Computed values

Within DFT (PBEsol), NpOs2Si2 (I4/mmm) is found to have a density of states within about 0.4 eV of the Fermi energy of 1.605 states/eV per atom, a DOS spin polarization near E_F of 66.17 % and a maximum spin magnetic moment on a single atom of 3.264 Bohr magnetons.
Within DSH, Cl_O in CrO6ScSr3 (R-3c) (1 of 24 replaced) (remark: not the ground state) is found to have a computed largest energy gap near the Fermi level of 4.527 eV, a computed gap between the highest occupied and lowest unoccupied levels of 1.119 eV, a M_tot per cell of 11 Bohr magnetons and a maximum spin magnetic moment on a single atom of 2.646 Bohr magnetons.
Within r2SCAN meta-GGA, a (001)-oriented SSc3Se2 surface (Immm) (5.7-Å-thick slab) is found to have a workfunction of 3.07 eV.
Cu_Co (next to 1 Fe, 4 Sb and 3 Sc) in Co2FeSb2Sc (Pmn21) (1 of 8 replaced) was studied in DFT (PBEsol), where its substitution energy E_sub equals 0.40 eV.
Cu2InSSe2 (Cc) was studied in r2SCAN meta-GGA, where its mean atomic volume equals 21.8 A^3/atom.
TiSi2-type Ge2Ti was studied in r2SCAN meta-GGA, where its formation energy equals -0.40 eV per atom.
Within DFT (PBEsol), MgRh4Zn3 (R-3m) is found to have a density of states within about 0.2 eV of the Fermi energy of 0.739 states/eV per atom, a polycrystalline shear modulus in the Voigt-Reuss-Hill approximation of 76.17 GPa, a Young's modulus (Voigt–Reuss–Hill average) of 200.1 GPa, a second-order elastic constant C11 of 301.2 GPa, a second-order elastic constant C12 of 128.5 GPa and a second-order elastic constant C13 of 105.1 GPa.
The (110) surface of PdAl2 (Fm-3m) (6.2 Å film) was studied in HSE06 hybrid DFT, where its computed bandgap equals 0.00 eV.
a (110)-oriented Al4Cu3Mn surface (P4/mmm) (8.2-Å-thick slab) was studied in DFT (PBEsol), where its density of states within about 0.2 eV of the Fermi energy equals 0.331 states/eV per atom, its DOS spin polarization near E_F equals -24.68 % and its maximum spin magnetic moment on a single atom equals 2.814 Bohr magnetons.
Within HSE06 hybrid DFT, CaPd7 (Fm-3m) is found to have a density of states within about 0.4 eV of the Fermi energy of 0.831 states/eV per atom.
a (100)-oriented GaNi2V surface (I4/mmm) (3.9-Å-thick slab) was studied in PBEsol+DMFT, where its largest long-lived d-shell local moment in the paramagnetic state equals 0.723 Bohr magnetons, its instantaneous d-shell moment (maximum over sites) equals 2.111 Bohr magnetons and its quasiparticle mass enhancement equals 1.532.
Within r2SCAN meta-GGA, v_C^0 (next to 2 Ta and 4 Ti) in C5TaTi4 (I4/m) (supercell of 30 atoms) is found to have an average displacement of first-nearest-neighbor atoms away from the defect site of 0.095 Å and a greatest distance moved by any host atom of 0.111 Å.
Within r2SCAN meta-GGA, BiInO4 (Cmmm) is found to have a formation energy of -1.30 eV per atom.
Cu2Fe4Ni5Pt (I4/mmm) was studied in GAM (remark: doubtful: it includes the strain energy of another functional's geometry), where its Fe2Ni3Cu–Fe2Pt3Cu mixing energy (P4/mmm endmembers as reference) equals 1.882 meV per atom.
Ti4Mo (P21/m) was studied in r2SCAN meta-GGA, where its mean atomic volume equals 16.7 A^3/atom.
a (10-11)-oriented BaGa2Ge2 surface (P-3m1) (10.0-Å-thick slab) was studied in SevenNet-l3i5 (machine-learned potential), where its surface formation energy equals 0.34 J m-2.